First-principles data

PET-OMAD-S (machine-learned potential) gives Cr3Si [Pm-3n] (-1% biaxial strain in the (111) plane) (remark: without LO-TO splitting) a highest zone-center phonon frequency of 447 cm-1.

DFT (LDA) predicts that BiSeCl [#186] (fixed BiSeBr cell) has a calculated smallest direct gap of 1.376 eV.

DFT-PBEsol gives YZn2SbO6 [R3] a volume of 11.9 Å³/atom.

MACE-MPA-0 (machine-learned potential) gives Zr4CO [#10] a formation energy of -1.25 eV/atom.

DFT-PBEsol predicts that Cu2Co2PtNi [P4/mmm] (+1% biaxial strain in the (001) plane, other dimensions held) has a lowest optical phonon at the zone centre (negative if imaginary) of 86.36 cm⁻¹.

DFT-PBEsol gives MgLu2Zn [Fm-3m] a density of states within about 0.2 eV of the Fermi level of 0.909 states/eV per atom, a mean Fermi velocity of 3.106 10⁵ m/s, a shear modulus (Hill average) of 31.49 GPa, a Young's modulus (Hill average) of 79.98 GPa, an elastic constant C11 of 77.86 GPa and an elastic constant C12 of 47.89 GPa.

DFT (r2SCAN) gives B1 GaP a lattice constant a of 5.118 Å, a density of 4.988 g/cm³, a mean distance to the nearest neighbour of 2.559 Å and a mean distance from P to its 6 nearest neighbours of 2.559 Å. Experiment gives GaP (cubic -43m, F-43m) a density of 4130 kg/m³.

r²SCAN+SOC predicts that Pb5SnIr6 [#155] has a formation energy of 0.16 eV/atom.

mBEEF gives SrGeP2O8 [#12] a formation energy of -2.65 eV/atom.

DFT (LDA) predicts that Ga2Co3Ge [#65] has a net magnetic moment of 0.23 μB/atom.

MACE-MPA-0 (machine-learned potential) gives Sn3AlV4Ta4 [#10] a formation energy of -0.01 eV/atom.

DFT (r2SCAN) predicts that Al3NPAs [#156] has a lowest optical phonon at the zone centre (negative if imaginary) of 86.27 cm⁻¹.